Computed values

Calculations on potassium magnesium fluoride (K4MgF5) (space group #87) with r2SCAN yield a net magnetic moment μ of 0.0 μB per atom. With r2SCAN+U, we obtain for magnesium nickel oxide (MgNi2O4) (space group #59) a net magnetic moment μ of 0.0 μB per atom. Calculations on lithium lead neptunium chloride (LiPbNpCl6) (space group #163) with r2SCAN+rVV10 yield a net magnetic moment μ of 0.0 μB per atom. Calculations on intermetallic Hf2ZrNb (space group #123) with r2SCAN yield a net magnetic moment μ of 0.0 μB per atom. Calculations on Ti12Ga3Ge (space group Pmmm) with r2SCAN yield a net magnetic moment μ of 0.1 μB per atom. Calculations on V2Cr4Ga3N3 (space group C2/c) with r2SCAN yield a net magnetic moment μ of 0.0 μB per atom. With r2SCAN+U, we obtain for lithium neptunium fluoride (LiNpF4) (space group #15) a net magnetic moment μ of 0.0 μB per atom. With r2SCAN+U+rVV10, we obtain for strontium silver nickel chloride (SrAg2NiCl8) (space group #10) a net magnetic moment μ of 0.0 μB per atom. Calculations on intermetallic Pd14PtAg (space group #38) with r2SCAN yield a net magnetic moment μ of 0.4 μB per atom. With r2SCAN, we obtain for intermetallic NiPd3 (space group #194) a net magnetic moment μ of 0.5 μB per atom. With r2SCAN, we obtain for Ba3NiON2 (space group #123) a net magnetic moment μ of 0.0 μB per atom. Calculations on intermetallic HfNb3Fe8 (space group #156) with r2SCAN yield a net magnetic moment μ of 1.4 μB per atom. Calculations on yttrium ruthenium telluride (Y7Ru2Te2) (space group #44) with r2SCAN yield a net magnetic moment μ of 0.2 μB per atom. Calculations on lithium chromium hydride (Li3CrH6) (space group #167) with r2SCAN yield a net magnetic moment μ of 0.0 μB per atom. With r2SCAN, we obtain for lanthanum copper silicide (La4Cu3Si) (space group #25) a net magnetic moment μ of 0.0 μB per atom. With r2SCAN+U, we obtain for Ni2CrTi3(PO4)6 (space group R3) a net magnetic moment μ of 0.1 μB per atom.